Computed values

* Ge, vanadium diffusing interstitially, q = +2, unpaired electrons: 3: r²SCAN migration barrier for 3D diffusion 1.01 eV
* aluminum nitride (AlN), platinum diffusing interstitially, q = 0: RPA+ on HSE06's orbitals (remark: r2SCAN's value in the smaller cell, where this and the later corrections are taken, differs from the larger cell's by 0.23 eV; this method missed its lab check) barrier height for (0 0 1) in-plane migration 1.38 eV